Simulation summary

[DFT (PBE)] Dy2O2Te [I4/mmm], +1.5% biaxial strain in the (001) plane: out-of-plane strain normal to (001) = -1.039 %
[Stillinger-Weber (force field)] CdZn4S5 [I-4m2], +1% biaxial strain in the (110) plane: E(ε) − E(0) = 1.158 meV atom⁻¹, mean in-plane stress (negative in compression) = 0.878 GPa
[HSE06@PBE] As2Se3, isolated sheet, +2.4% biaxial strain in its plane: VBM depth below vacuum = 5.78 eV
[PBE+D3(BJ)] ReSSe [P-6m2]: N(E) within ~0.2 eV of E_F = 0.849 states/eV per atom, shear modulus (VRH average) = 31.31 GPa, Hill-averaged Young's modulus = 73.01 GPa, c11 = 86.43 GPa, c12 = -9.23 GPa, c13 = 26.21 GPa
[DFT (PBEsol)] ZnGeN2 [R-3m]: directional harmonic mean hole mass ⟨1/m_h*⟩⁻¹ = 0.621 m0
[MACE-MPA-0 (machine-learned potential)] ZrTa3Si4 [Pmm2] (remark: doubtful: it relaxed to a cell whose proportions differ from the given one's by over 8%): mean atomic volume = 16.3 Å3/atom
[DFT-LDA] TaWS2Se2 [P-6m2]: N(E) within ~0.2 eV of E_F = 0.454 states/eV per atom
[DFT (PBEsol)] CoAgCu3 [I4mm], -0.8% biaxial strain in the (001) plane: out-of-plane strain normal to (001) = 1.160 %
[WC] Be5Fe2Al4 [C2/m], -3.6% biaxial strain in the (001) plane: calculated bandgap = 0.00 eV
[PW91] SnCSi6 [R3m], +1.5% biaxial strain in the (0001) plane, other dimensions held (remark: doubtful): N(E) within ~0.2 eV of E_F = 0.083 states/eV per atom
[DFT-LDA] K2SrSnBr6 [P4/m], at 4 GPa: length of lattice vector a = 7.422 Å, unit-cell edge length c = 5.578 Å, theoretical density = 4.128 g/cc, average nearest-neighbor distance = 2.873 Å, average distance from the Sr site to its 6 nearest neighbors = 2.814 Å
[DFT (PBE)] ordered Sn0.2Si0.8C [R3m], +1.6% uniaxial strain along [0001]: calculated bandgap = 0.75 eV
[GFN1-xTB (tight binding)] zinc-blende GaP [F-43m], +2% uniaxial strain along [110]: wavenumber of the lowest-lying optical phonon at the Brillouin zone centre (negative if imaginary) = 287.9 cm⁻¹
[r2SCAN meta-GGA] Na2ClI [R-3m]: mean atomic volume = 27.4 Å3/atom
[vdW-DF-cx] CeMg2Si2-type BaPd2As2 (remark: doubtful: it includes the strain energy of another functional's geometry): ΔE_f = -0.77 eV/atom
[PET-OMat-S (machine-learned potential)] PdNi3Si4 [Pm], -0.75% biaxial strain in the (001) plane: mean atomic volume = 12.8 Å3/atom
[DFT (PBE)] PbGeMoO6 [P312]: wavenumber of the lowest-lying optical phonon at the Brillouin zone centre (negative if imaginary) = -98.16 cm⁻¹
[RPBE] Ga3As2Sb [P3m1] (remark: without LO-TO splitting): top zone-centre optical mode = 242 cm⁻¹
[SevenNet-0 (machine-learned potential)] CuInSn2O6 [Amm2]: mean atomic volume = 13.7 Å3/atom
[rVV10] SnPbGe2Se4 [Pm], +0.75% biaxial strain in the (001) plane: CBM effective mass = 0.24 m0
[PBE+D3] AgCuHgI4 [P222], +2% biaxial strain in the (001) plane: calculated lowest direct band-gap energy E_dir = 0.599 eV
[DFT-LDA] Mg2ZrTiO6 [P4/mmm], at 5 GPa, started as P4/mmm: calculated bandgap = 1.07 eV
[DFT-LDA] monoclinic ZrO2 [P21/c] (remark: doubtful: it includes the strain energy of another functional's geometry): relative energy E_rel (reference: Pca21 structure) = -12.04 meV atom⁻¹
[PET-MAD-S 1.6 (machine-learned potential)] double perovskite Cs2NaBiI6, +1.5% biaxial strain in the (111) plane: mean atomic volume = 47.7 Å3/atom